At the r2SCANh level, cubic CuZn7In16O32 (space group P-43m) shows an enthalpy of formation of -1.72 eV atom⁻¹. According to r2SCAN, orthorhombic MgAg5Hg2 (space group Pbam) has an enthalpy of formation of -0.05 eV atom⁻¹.